ScBi2FeO6 (space group R3), +3% biaxial strain in the (0001) plane / GGA-PBEsol / hole effective mass (harmonic mean over directions): 3.324 m0 / max. atomic spin moment m_s: 3.935 Bohr magnetons / strain-induced change in total energy: 19.39 meV atom⁻¹ / average in-plane normal stress (+ tensile, − compressive): 7.990 GPa
zincblende Si0.5Ge0.5 / GW (G₀W₀@LDA) / calculated minimum vertical band gap: 2.251 eV
triclinic BiSbAs2O10 (space group P-1), -2% biaxial strain in the (100) plane / HSE06@PBE / calculated band gap: 2.63 eV
monoclinic ordered W0.5Mo0.5S1.75Se0.25 (space group Pm) / LDA (remark: doubtful: the k-points may have missed a band edge, or a crossing of bands) / conduction-band effective mass: 0.59 m0
tetragonal KLaSn2O6 (space group P4/mmm), at 5 GPa / WC / volume per atom: 13.3 Å³/atom
w-BN (space group P63mc) / GGA-PBE / hole effective mass (harmonic mean over directions): 0.694 m0
MoSi2-type AlAu2 / GGA-PBEsol / density ρ: 14.47 g/cm^3 / average nearest-neighbor distance: 2.720 Å / cell length a: 3.321 Å / lattice constant c: 8.758 Å / avg. NN distance at the Al site (10 neighbors): 2.777 Å
MnPd (space group R-3m) / GGA-PBEsol (remark: not the ground state) / density of states within about 0.2 eV of the Fermi energy: 0.727 states/eV per atom / average v_F: 4.855 10⁵ m/s / spin polarization near the Fermi level: -53.68 % / max. atomic spin moment m_s: 3.832 Bohr magnetons; vs measured: MnPd (P4/mmm): ordered moment = 4.4 μB (for Mn, neutron diffraction)
orthorhombic CoPtCu2 (space group Pmmm) / MACE-MPA-0 (machine-learned potential) / formation energy per atom: 0.04 eV atom⁻¹
hexagonal HfMnGe (space group P-62m), +0.75% uniaxial strain along [0001] / GGA-PBEsol (remark: doubtful) / density of states within about 0.2 eV of the Fermi energy: 0.865 states/eV per atom / spin polarization near the Fermi level: -18.62 % / max. atomic spin moment m_s: 2.207 Bohr magnetons
hexagonal SnMoS4 (space group P-6m2) / MACE-MPA-0+D3(BJ) (machine-learned potential) / G_H: 29.42 GPa / modulus of elasticity (Hill average): 75.77 GPa / c11: 169.3 GPa / c12: 53.75 GPa / c13: 7.99 GPa / c33: 94.85 GPa
orthorhombic SnS (space group Pnma) / PBEsol+SOC / calculated band gap: 0.57 eV; vs measured: band gap = 1.08 eV (orthorhombic)